DFT results

With PBE0-D3(BJ), we obtain for the gas-phase reaction AlH3(NMe3) → AlH(NMe3) + H2 an absolute wavenumber of the transition state's imaginary normal mode of 1228 1/cm, a shortest Al-H distance in the transition state (breaking bond) of 1.608 Å, a longest Al-H distance in the transition state (breaking bond) of 1.810 Å and a rTS(H-H, forming) of 1.208 Å.

With r2SCAN meta-GGA, we obtain for an O atom (bonded to 1 In, 2 Ga and 1 Zn; to 1 In and 2 Ga without the defect; 3.36 Å from the defect) at an O vacancy holding two H (charge +2; as one H on metal and a hydroxyl; the missing O was bonded to 2 In, 1 Ga and 1 Zn; nearest metals Ga at 1.7 Å, Zn at 2.2 Å, In at 2.3 Å, In at 2.3 Å and In at 3.7 Å) in melt-quenched amorphous InGaZnO4 (quench rate 270 K/ps) (remark: such values missed their lab check; a learned potential made the glass) a C_Q (e²qQ/h) of ¹⁷O of -3.53 MHz and a quadrupole asymmetry parameter η of 0.77.